Computed values

[r2SCAN+rVV10] Cs2BaIn2Br6 [C2/m]: mean atoms-in-molecules (AIM) charge on Cs = 0.85 e, mean atoms-in-molecules (AIM) charge on Ba = 1.56 e, mean atoms-in-molecules (AIM) charge on In = 0.64 e, mean atoms-in-molecules (AIM) charge on Br = -0.76 e
[r2SCAN+U] Cs4Ag3CuF12 [Im-3m]: electronic density of states at the Fermi level N(E_F) = 0.13 per eV per atom
[r2SCAN+rVV10] IrVTe4 [Cm]: ω_p = 1.87 eV, square root of the mean-square Fermi velocity = 2.63 ×10⁵ m/s, product of resistivity and mean free path = 40.0 ×10⁻¹⁶ Ω m², smallest principal plasma frequency = 1.10 eV, ω_p,max = 2.59 eV, product of bulk resistivity and mean free path (ρ_0λ) along the optimal axis = 21.3 ×10⁻¹⁶ Ω m²
[r²SCAN] MgPd3Pt2 [P2_1/m]: Pd-4d N(E_F) per eV per Pd atom = 0.92, Pt-5d N(E_F) per eV per Pt atom = 1.01